[r2SCAN+rVV10] Si2As2O7 (No. 2): ΔHf = -2.19 eV/atom
[r2SCAN+U] Zn4Fe2O7 (No. 12): magnetic moment = 0.00 μB/atom
[r2SCAN with the RPA's correction] SrPd5 (No. 191), neutral vacancy on the Pd sublattice: V_Pd formation energy (RPA-corrected) = 1.01 eV
[DFT (r2SCAN)] In3AlO6 (R-3): mass density = 6.57 g/cc, energy relative to competing phases = 25 meV atom⁻¹, cohesive energy = 4.96 eV/atom
[DFT (r2SCAN)] NiFe2AsTe2 (No. 6): magnetic moment = 0.11 μB/atom
[DFT (r2SCAN)] LiMg4RhF12(110) surface (No. 109): surface energy γ = 0.96 J/m^2
[hybrid DFT (HSE06)] Li3BiMg2O6 (C2/m): calculated direct band gap = 3.95 eV
[r2SCAN+U+rVV10] Rb2Cu3O4 (No. 166): mass density = 4.84 g/cc
[r2SCAN+rVV10] DyAlO3 (No. 62): conduction-band effective mass = 1.72 mₑ
[DFT (r2SCAN)] HfCo2 (No. 194), H interstitial (remark: in a cell of 12 atoms): binding energy of a single interstitial H atom = -0.09 eV, relaxation volume of one H interstitial = 3.7 Å3
[r2SCAN+U] Tl4PbCdV6O24 (No. 12), element: O, face: (1 0 1): O vacancy formation energy E_vac at the surface = 0.25 eV
[DFT (r2SCAN)] LiGdCu8Sb6F48 (No. 225) (remark: the magnetic order is undecided): magnetic moment = 0.20 μB/atom
[DFT (r2SCAN)] CsTi8Ta8C8P4Se8 (No. 187): magnetic moment = 0.00 μB/atom
[DFT (r2SCAN)] kesterite Cu2ZnSnSe4 (No. 82): modulus of elasticity in shear = 27 GPa, modulus of elasticity in tension = 71 GPa
[r2SCAN+D4] BiAl2O3F3 (No. 185): mass density = 5.47 g/cc
[DFT (r2SCAN)] La2Ru3Ge5 (No. 72): mass density = 8.40 g/cc, energy relative to competing phases = 14 meV atom⁻¹, cohesive energy = 5.30 eV/atom, density of states at the Fermi level = 0.18 per eV per atom
[r2SCAN+rVV10] SrSeO3(10-1) surface (No. 14): electron affinity Eea calculated with a semilocal XC functional = 1.27 eV, semilocal IP = 6.12 eV
[r2SCAN, harmonic] Al2TeO6 (Pnma): lowest optical phonon frequency ω_opt(Γ) in r2SCAN (< 0 if imaginary) = 139 cm⁻¹, highest Γ-point phonon frequency without LO-TO splitting (r2SCAN) = 843 cm⁻¹, min. cell-doubling phonon freq. (r2SCAN, imaginary as negative) = 83 cm⁻¹, largest-magnitude imaginary frequency in the r2SCAN phonon spectrum (shown as negative, 0 if none) = 0 cm⁻¹, highest r2SCAN phonon frequency = 862 cm⁻¹, avg. phonon freq. (DFT, r2SCAN) = 476 cm⁻¹
[DFT (r2SCAN)] Cu2InAlSe2S2 (No. 1): modulus of elasticity in shear = 29 GPa, modulus of elasticity in tension = 77 GPa
[band alignment in G0W0 (on r2SCAN's bands)] GeSiS3(100) surface (No. 14): ionisation energy of the most stable surface (G₀W₀) = 6.94 eV, depth of the G0W0 quasiparticle conduction band edge below the vacuum level = 3.63 eV
[DFT (r2SCAN)] LuNi (No. 221): volume per atom = 17.5 Å³/atom
[the study of adsorption in HSE06+D4 (starting from r2SCAN's structures)] Cu5Au3Te(010) surface (No. 63): H adsorption energy (HSE06+D4) = 0.23 eV, HSE06-D4 adsorption energy of CO = -0.12 eV, E_ads(H) − E_ads(CO) (HSE06+D4) = 0.35 eV
[hybrid DFT (HSE06)] KCuNpS3 (No. 63): calculated bandgap = 1.99 eV
[DFT (r2SCAN)] Cu18Ni4Te15 (No. 99): ΔHf = -0.01 eV/atom